{"formula": "TlCrF3", "sg": "#140", "case": "gap: HSE06, wavelength: 589, thickness: 500", "xc": "an independent-particle absorption spectrum (r²SCAN+U, shifted to HSE06's gap)", "calculated absorption onset relative to the band gap [eV]": 0.23, "spread in the absorption edge across light polarizations [eV]": 0.01, "absorption coefficient at 589 nm [per μm]": 0.00, "maximum theoretical power conversion efficiency (PCE) of a solar absorber layer 500 nm thick [%]": 8.6, "n(589 nm)": 1.95, "birefringence value (Δn) at λ = 589 nm": 0.117}
{"formula": "ZnBeS2", "sg": "#122", "case": "gap: HSE06, wavelength: 589, thickness: 500", "xc": "an independent-particle absorption spectrum (r²SCAN, shifted to HSE06's gap)", "calculated absorption onset relative to the band gap [eV]": 0.64, "spread in the absorption edge across light polarizations [eV]": 0.03, "absorption coefficient at 589 nm [per μm]": 0.00, "maximum theoretical power conversion efficiency (PCE) of a solar absorber layer 500 nm thick [%]": 0.0, "Abbe number (νd)": 26.1}
{"formula": "HfSnSeS2", "sg": "Pnma", "case": "gap: HSE06, wavelength: 589, thickness: 500", "xc": "an independent-particle absorption spectrum (r²SCAN+rVV10, shifted to HSE06's gap)", "calculated absorption onset relative to the band gap [eV]": 0.67, "spread in the absorption edge across light polarizations [eV]": 0.65, "absorption coefficient at 589 nm [per μm]": 1.41, "maximum theoretical power conversion efficiency (PCE) of a solar absorber layer 500 nm thick [%]": 17.4, "n(589 nm)": 3.40, "birefringence value (Δn) at λ = 589 nm": 0.166}
{"formula": "zinc-blende CdTe", "sg": "F-43m", "case": "gap: HSE06, wavelength: 589, thickness: 500", "xc": "an independent-particle absorption spectrum (r²SCAN+rVV10, shifted to HSE06's gap)", "calculated absorption onset relative to the band gap [eV]": 0.03, "spread in the absorption edge across light polarizations [eV]": 0.00, "absorption coefficient at 589 nm [per μm]": 4.91, "maximum theoretical power conversion efficiency (PCE) of a solar absorber layer 500 nm thick [%]": 29.1, "n(589 nm)": 2.99, "birefringence value (Δn) at λ = 589 nm": 0.000, "experiment": "refractive index = 2.6 (approximate)"}
{"formula": "Na2CaH4", "sg": "Cmmm", "case": "gap: G0W0, wavelength: 589, thickness: 500", "xc": "an independent-particle absorption spectrum (r²SCAN, shifted to G0W0's gap)", "calculated absorption onset relative to the band gap [eV]": 1.18, "spread in the absorption edge across light polarizations [eV]": 1.79, "absorption coefficient at 589 nm [per μm]": 0.00, "maximum theoretical power conversion efficiency (PCE) of a solar absorber layer 500 nm thick [%]": 0.0, "n(589 nm)": 1.65, "birefringence value (Δn) at λ = 589 nm": 0.045}
{"formula": "KTl2Ag3S3", "sg": "#167", "case": "gap: HSE06, wavelength: 2000, thickness: 500", "xc": "an independent-particle absorption spectrum (r²SCAN+rVV10, shifted to HSE06's gap)", "calculated absorption onset relative to the band gap [eV]": 0.10, "spread in the absorption edge across light polarizations [eV]": 0.17, "absorption coefficient at 2000 nm [per μm]": 0.00, "maximum theoretical power conversion efficiency (PCE) of a solar absorber layer 500 nm thick [%]": 29.7, "n(2000 nm)": 2.90, "birefringence value (Δn) at λ = 2000 nm": 0.206}
{"formula": "CaAlF5", "sg": "#62", "case": "gap: HSE06, wavelength: 589, thickness: 500", "xc": "an independent-particle absorption spectrum (r²SCAN, shifted to HSE06's gap)", "calculated absorption onset relative to the band gap [eV]": 0.40, "spread in the absorption edge across light polarizations [eV]": 0.46, "absorption coefficient at 589 nm [per μm]": 0.00, "maximum theoretical power conversion efficiency (PCE) of a solar absorber layer 500 nm thick [%]": 0.0, "n(589 nm)": 1.39, "birefringence value (Δn) at λ = 589 nm": 0.004}
{"formula": "Na2NiFeO4", "sg": "#2", "case": "gap: own, wavelength: 589, thickness: 500", "xc": "r²SCAN+U", "calculated absorption onset relative to the band gap [eV]": 0.19, "calculated Kane energy at the minimum direct band gap [eV]": 0.03, "n(589 nm)": 2.69, "birefringence value (Δn) at λ = 589 nm": 1.257}